{"compound": "4H-SiC(0001), with one OH on each top Si atom", "system": "O atom (in ClMoO2; bonded to Mo; accepting an H bond from O; one of 2 alike) of the adsorbed product of the step O-H* + MoO2Cl2 → O-MoO2Cl* + HCl, coverage 1.02 per nm²", "method": "r2SCAN ΔSCF on r2SCAN+rVV10 geometries", "remark": "not checked against measurements; an idealized termination; the product may have lower forms", "O 1s binding-energy shift excluding final-state relaxation, relative to O bound to Mo in gaseous MoO2Cl2 [eV]": -1.55}
{"compound": "bare Cu(111)", "system": "O atom (bonded to C and Hf; one of 2 alike) of intact adsorbed Hf(OMe)4, coverage 1.14 per nm²", "method": "r2SCAN ΔSCF on r2SCAN+rVV10 geometries", "remark": "not checked against measurements", "initial-state part of the O 1s shift (relative to O bonded to C and Hf in gaseous Hf(OMe)4, after adding the adsorbate-free surface's work function) [eV]": 0.91}
{"compound": "clean (100) surface of TiN", "system": "O atom (bonded to H and C, and to Ti of the surface; donating an H bond to N) of intact adsorbed iPrOH, θ = 0.86 nm⁻²", "method": "r2SCAN ΔSCF on r2SCAN+rVV10 geometries", "remark": "not checked against measurements", "initial-state part of the O 1s shift (relative to O bonded to H and C in gaseous iPrOH, after adding the adsorbate-free surface's work function) [eV]": 1.13}
{"compound": "bare α-Al2O3(0001)", "system": "O atom (bonded to Mo, and to Al of the surface) of intact adsorbed MoOCl4, coverage 0.73 per nm²", "method": "r2SCAN ΔSCF on r2SCAN+rVV10 geometries", "remark": "not checked against measurements; partly dissociated, with a bond stretched by over 18%; a bond of the surface opens", "O 1s binding-energy shift excluding final-state relaxation, relative to O bound to Mo in gaseous MoOCl4 [eV]": -0.51}
{"compound": "surface of dried amorphous SiO2, with exposed Si atoms under strain and 1.4 free OH per square nanometre", "system": "O atom (bonded to C, and to Si of the surface) of intact adsorbed MeCHO, θ = 0.69 nm⁻²", "method": "r2SCAN ΔSCF on r2SCAN+rVV10 geometries", "remark": "not checked against measurements; one small patch, and a learned potential made the glass; the surface is metastable, as it has a lower form; at best metastable, as a reacted form is lower", "initial-state part of the O 1s shift (relative to O bonded to C in gaseous MeCHO) [eV]": 3.48}
{"compound": "SiO2/Si0.5Ge0.5(001) with the substrate at its relaxed lattice constant", "system": "O atom (bonded to 2 Si at 1.62 to 1.68 Å with an angle of 117°; 3.1 Å from the defect's centre; 0.4 Å into the amorphous SiO2 from the interface) at a Ge dangling bond (backed by two Si and one Ge) (charge 0; spin moment 1 μB; 1.4 Å into the Si0.5Ge0.5 from the interface) in a stack", "method": "PBEsol ΔSCF on HSE06 geometries", "remark": "atoms' shifts narrowly missed their lab check; one small model of the interface; the alloy is an ordered stand-in", "initial-state O 1s CLS vs. the mean line of the defect-free a-SiO2 interior [eV]": -0.14, "total minus initial-state O 1s BE shift, both measured from the mean line inside the amorphous SiO2 with the defect absent [eV]": -1.22}
{"compound": "Al0.25Ga0.75N(0001)–Al2O3 interface structure", "system": "O atom (bonded to 3 Al at 1.85 to 1.90 Å; 2.4 Å from the defect's centre; 1.3 Å into the amorphous Al2O3 from the interface at the N face (000-1) of Al0.25Ga0.75N) at an O vacancy (charge +1; spin moment 1 μB; 3.2 Å into the amorphous Al2O3 from the interface at the N face (000-1) of Al0.25Ga0.75N) in a stack", "method": "PBEsol ΔSCF on HSE06 geometries", "remark": "atoms' shifts narrowly missed their lab check; one small model of the interface; the glass has partly ordered", "initial-state O 1s CLS vs. the mean line of the defect-free a-Al2O3 interior [eV]": 1.18, "total minus initial-state O 1s BE shift, both measured from the mean line inside the amorphous Al2O3 with the defect absent [eV]": -0.41}
{"compound": "bare monoclinic HfO2(-111)", "system": "O atom (in C5HF6O2; bonded to C, and to Hf of the surface; one of 2 alike) of reacted hexafluoroacetylacetone (enol) (split into C5HF6O2 (on Hf) and H (on O)), coverage 0.76 per nm²", "method": "r2SCAN ΔSCF on r2SCAN+rVV10 geometries", "remark": "not checked against measurements; other products may be lower", "initial-state part of the O 1s shift (relative to O bonded to C in gaseous Hhfac) [eV]": -0.12}
{"compound": "hydroxylated monoclinic ZrO2(-111), with 4.5 bridging OH per nm²", "system": "O atom (bonded to Ru; accepting an H bond from O; one of 2 alike) of intact adsorbed RuO4, coverage 0.75 per nm²", "method": "r2SCAN ΔSCF on r2SCAN+rVV10 geometries", "remark": "not checked against measurements; a bond of the surface opens", "O 1s binding-energy shift excluding final-state relaxation, relative to O bound to Ru in gaseous RuO4 [eV]": -1.13}
{"compound": "hydroxylated bixbyite In2O3(111) substrate with 3.4 × 10¹⁴ bridging OH groups/cm²", "system": "surface O atom (bonded to In, and to Hf of the adsorbate; accepting an H bond from O; 0.7 Å above the adsorbate-free surface's top heavy atom) beside the adsorbed product of the step O-H* + Hf(NEtMe)4 → O-Hf(NEtMe)3* + HNEtMe, θ = 0.56 nm⁻²", "method": "r2SCAN ΔSCF on r2SCAN+rVV10 geometries", "remark": "its lab check passed, but had no case like this; the product may have lower forms", "O 1s XPS shift due to initial-state effects, measured from the substrate's own peak [eV]": -0.55}
{"compound": "clean Si(100)-p(2×2) surface with asymmetric dimers", "system": "O atom (bonded to C, and to Si of the surface; O-C 1.31 Å, O-surface Si 1.83 Å) of intact adsorbed Cr(CO)6, θ = 0.85 nm⁻²", "method": "r2SCAN ΔSCF on r2SCAN+rVV10 geometries", "remark": "not checked against measurements", "O 1s binding-energy shift excluding final-state relaxation, relative to O bound to C in gaseous Cr(CO)6 [eV]": -0.24}
{"compound": "SiO2 film on (11-20)-oriented 4H-SiC", "system": "O atom (bonded to 2 Si at 1.62 to 1.63 Å with an angle of 139°; 3.2 Å from the defect's centre; 3.5 Å into the amorphous SiO2 from the interface) at interstitial C (charge -1; spin moment 1 μB; 4.5 Å into the amorphous SiO2 from the interface) in a stack", "method": "PBEsol ΔSCF on HSE06 geometries", "remark": "atoms' shifts narrowly missed their lab check; one small model of the interface", "contribution of initial-state effects to the oxygen 1s XPS shift compared with the same atom without the defect [eV]": -0.28, "final-state (screening) contribution to the O 1s binding energy shift relative to the same atom in the defect-free structure [eV]": -0.03}
{"compound": "bare amorphous InGaZnO4 substrate", "system": "O atom (in ClMoO2; bonded to Mo) of reacted MoO2Cl2 (split into ClMoO2 (on Ga and O) and Cl (on Zn)), θ = 0.86 nm⁻²", "method": "r2SCAN ΔSCF on r2SCAN+rVV10 geometries", "remark": "its lab check passed, but had no case like this; one small patch, and a learned potential made the glass; other products may be lower", "O 1s XPS shift due to initial-state effects, measured from the substrate's own peak [eV]": 1.78}
{"compound": "clean (0001) surface of hexagonal La2O3", "system": "O atom (in C2H3O2; bonded to C, and to 2 La of the surface; one of 2 alike) of reacted acetic acid (split into C2H3O2 (on La) and H (on O)), θ = 0.83 nm⁻²", "method": "r2SCAN ΔSCF on r2SCAN+rVV10 geometries", "remark": "not checked against measurements; other products may be lower", "O 1s binding-energy shift excluding final-state relaxation, relative to O bound to C in gaseous AcOH [eV]": 0.01}
{"compound": "HfO2/SiO2 gate stack on Si(001)", "system": "O atom (bonded to 2 Si at 1.63 to 1.64 Å with an angle of 158°; 2.6 Å from the defect's centre; 0.1 Å into the Si from the Si/SiO2 interface at the channel's upper face) at interstitial H (charge 0; spin moment 1 μB; 0.2 Å into the Si from the Si/SiO2 interface at the channel's upper face) in a stack", "method": "PBEsol ΔSCF on HSE06 geometries", "remark": "atoms' shifts narrowly missed their lab check; one small model of the interface", "contribution of initial-state effects to the oxygen 1s XPS shift compared with the same atom without the defect [eV]": 0.10, "final-state (screening) contribution to the O 1s binding energy shift relative to the same atom in the defect-free structure [eV]": 0.02}
{"compound": "SiO2/Si(001) (model 2)", "system": "O atom (bonded to 2 Si at 1.62 to 1.64 Å with an angle of 130°; 2.6 Å from the defect's centre; 0.2 Å into the Si from the interface) at interstitial H (charge 0; spin moment 1 μB; 1.9 Å into the Si from the interface) in a stack", "method": "PBEsol ΔSCF on HSE06 geometries", "remark": "atoms' shifts narrowly missed their lab check; one small model of the interface", "contribution of initial-state effects to the oxygen 1s XPS shift compared with the same atom without the defect [eV]": -0.17, "final-state (screening) contribution to the O 1s binding energy shift relative to the same atom in the defect-free structure [eV]": 0.06}
{"compound": "clean (100) surface of MgO", "system": "surface O atom (bonded to 4 Mg, and to W of the adsorbate; 0.5 Å above the adsorbate-free surface's top heavy atom) beside intact adsorbed WF6, θ = 0.71 nm⁻²", "method": "r2SCAN ΔSCF on r2SCAN+rVV10 geometries", "remark": "its lab check passed, but had no case like this; a bond of the surface opens", "O 1s XPS shift due to initial-state effects, measured from the substrate's own peak [eV]": 2.10}
{"compound": "uncovered (100) face of Si0.5Ge0.5, reconstructed into asymmetric dimers with primitive (2×2) periodicity", "system": "O atom (in ClMoO2; bonded to Mo) of reacted MoO2Cl2 (split into ClMoO2 (on Ge and Si) and Cl (on Si)), θ = 0.82 nm⁻²", "method": "r2SCAN ΔSCF on r2SCAN+rVV10 geometries", "remark": "not checked against measurements; one random arrangement of the alloy; other products may be lower", "O 1s binding-energy shift excluding final-state relaxation, relative to O bound to Mo in gaseous MoO2Cl2 [eV]": 0.17}
{"compound": "amorphous HfO2/amorphous SiO2 heterostructure", "system": "O atom (bonded to 3 Hf at 1.97 to 2.09 Å; 3.8 Å from the defect's centre; 3.2 Å into the amorphous HfO2 from the interface) at an O vacancy (charge +1; spin moment 1 μB; 5.5 Å into the amorphous HfO2 from the interface) in a stack", "method": "PBEsol ΔSCF on HSE06 geometries", "remark": "atoms' shifts narrowly missed their lab check; one small model of the interface", "contribution of initial-state effects to the oxygen 1s XPS shift compared with the same atom without the defect [eV]": 0.33, "final-state (screening) contribution to the O 1s binding energy shift relative to the same atom in the defect-free structure [eV]": -0.07}
{"compound": "hydroxyl-terminated wurtzite ZnO(0001) with bridging OH at a surface density of 5.6 nm⁻²", "system": "O atom (in C2H5O3Zn; bonded to 2 O) of the adsorbed product of the step O-ZnEt* + O3 → O-Zn(CH2CH2-OOOH)* (earlier: ZnEt2 binds at O-H and loses Et as C2H6), θ = 0.92 nm⁻²", "method": "r2SCAN ΔSCF on r2SCAN+rVV10 geometries", "remark": "its lab check passed, but had no case like this; the slab has an unscreened polarization field; the slab's own field lowers the top's lines by roughly 0.2 eV against the substrate's; the product may have lower forms", "O 1s XPS shift due to initial-state effects, measured from the substrate's own peak [eV]": 4.20}
{"compound": "Ru(0001), with a full layer of H in fcc hollows", "system": "O atom (in CHOS; bonded to C) of reacted COS (turned into CHOS (with H from the slab, on Ru)), coverage 0.99 per nm²", "method": "r2SCAN ΔSCF on r2SCAN+rVV10 geometries", "remark": "not checked against measurements; other products may be lower", "O 1s CLS in the initial-state approximation, relative to O bonded to C in gas-phase COS, after addition of the adsorbate-free slab's work function [eV]": -0.66}
{"compound": "pristine cobalt (0001) substrate", "system": "O atom (bonded to C; one of 3 alike) of intact adsorbed Mo(CO)6, θ = 1.19 nm⁻²", "method": "r2SCAN ΔSCF on r2SCAN+rVV10 geometries", "remark": "not checked against measurements; at best metastable, as a reacted form is lower", "initial-state part of the O 1s shift (relative to O bonded to C in gaseous hexacarbonylmolybdenum, after adding the adsorbate-free surface's work function) [eV]": -0.06}
{"compound": "amorphous HfO2/amorphous Al2O3 heterostructure", "system": "O atom (bonded to 4 Hf at 2.11 to 2.59 Å; 4.5 Å from the defect's centre; 3.4 Å into the amorphous HfO2 from the interface) at an O vacancy (charge +1; spin moment 1 μB; 4.1 Å into the amorphous HfO2 from the interface) in a stack", "method": "PBEsol ΔSCF on HSE06 geometries", "remark": "atoms' shifts narrowly missed their lab check; one small model of the interface; includes a wider rearrangement of the stack", "contribution of initial-state effects to the oxygen 1s XPS shift compared with the same atom without the defect [eV]": 0.27, "final-state (screening) contribution to the O 1s binding energy shift relative to the same atom in the defect-free structure [eV]": -0.08}
{"compound": "pristine rhodium (111) substrate", "system": "O atom (in C4MoO4; bonded to C; O-C 1.14 Å; one of 2 alike) of reacted Mo(CO)6 (split into C4MoO4 (on Rh) and 2 × CO (on Rh)), θ = 1.01 nm⁻²", "method": "r2SCAN ΔSCF on r2SCAN+rVV10 geometries", "remark": "not checked against measurements; other products may be lower", "initial-state part of the O 1s shift (relative to O bonded to C in gaseous hexacarbonylmolybdenum, after adding the adsorbate-free surface's work function) [eV]": -0.64}
{"compound": "hydroxylated anatase TiO2(001), with 4.7 terminal OH per nm²", "system": "O atom (in C9H21O6Ti; bonded to 2 O) of the adsorbed product of the step O-Ti(OiPr)3* + O3 → O-Ti(OiPr)2(OCMe2-OOOH)* (earlier: Ti(OiPr)4 binds at O-H and loses OiPr as iPrOH), coverage 0.78 per nm²", "method": "r2SCAN ΔSCF on r2SCAN+rVV10 geometries", "remark": "not checked against measurements; the real surface's full reconstruction is left out; the product may have lower forms", "initial-state part of the O 1s shift (relative to O bonded to 2 O in gaseous O3) [eV]": -4.73}
{"compound": "bare AlN(10-10)", "system": "O atom (bonded to H and O; donating an H bond to N) of intact adsorbed H2O2, coverage 1.08 per nm²", "method": "r2SCAN ΔSCF on r2SCAN+rVV10 geometries", "remark": "not checked against measurements; at best metastable, as a reacted form is lower", "initial-state part of the O 1s shift (relative to O bonded to H and O in gaseous H2O2) [eV]": -0.20}
{"compound": "(0001)-oriented β-Si3N4 with surface concentrations of 6.0 × 10¹⁴ NH2/cm² and 6.0 × 10¹⁴ NH/cm²", "system": "O atom (in CO; bonded to C; accepting an H bond from N) of reacted CO (turned into CH2NO (with NH2 from the slab, on Si)), θ = 0.67 nm⁻²", "method": "r2SCAN ΔSCF on r2SCAN+rVV10 geometries", "remark": "not checked against measurements; other products may be lower", "O 1s binding-energy shift excluding final-state relaxation, relative to O bound to C in gaseous CO [eV]": -4.54}